Calculated properties

CrPt₂Pd (P4/mmm) was studied in vdW-DF-cx, where its density of states N(E) averaged over approximately E_F ± 0.2 eV equals 1.250 states/eV per atom, its average band velocity magnitude at E_F equals 2.831 10⁵ m/s, its spin polarization ratio near the Fermi energy equals 57.87 % and its maximum spin magnetic moment on a single atom equals 2.655 μ_B.
Within PET-OMat-S (machine-learned potential), MgNi₄Sb (F4̄3m) (remark: without LO-TO splitting) is found to have an ω_max(Γ) of 338 cm^-1.